Simulation summary

Calculations on an MFM capacitor of tetragonal (P4mm) KNbO<sub>3</sub> (001) with its Ir-terminated IrAl(001) top and bottom electrodes shorted (17 cation planes thick, ending in NbO2, CsCl-type IrAl strained to fit the film, abrupt single-domain model, at the interface that the polarization points toward) with r²SCAN+rVV10 (remark: not checked against measurements; the electrode is strained by up to 6.1%) yield an areal density of contacts from the film's O to the electrode's Ir of 12.7 per nm², a shortest length of contacts from the film's O to the electrode's Ir of 2.11 Å, a mean length of contacts from the film's O to the electrode's Ir of 2.11 Å, an areal density of contacts from the film's Nb to the electrode's Ir of 25.4 per nm², a shortest length of contacts from the film's Nb to the electrode's Ir of 2.81 Å and a mean length of contacts from the film's Nb to the electrode's Ir of 2.81 Å.